zinc-blende SiC (3C, F-43m) with 3.12% Sb substitution on the Si sublattice (1.5×10²¹ dopants/cm³), periodic array of neutral dopants, at the undoped r2SCAN lattice, no spin-orbit coupling by r2SCAN meta-GGA (remark: not checked against measurements) → Fermi energy above the conduction band edge for jellium doping of the pure host to the same electron density 0.644 eV
Bi-substituted Si (Fd-3m, dopant site fraction 3.12%, dopant density 1.5×10²¹ cm⁻³), periodic array of neutral dopants, at the undoped r2SCAN lattice, no spin-orbit coupling by TASK on r2SCAN geometries (remark: not checked against measurements) → Fermi level relative to the conduction band minimum 0.429 eV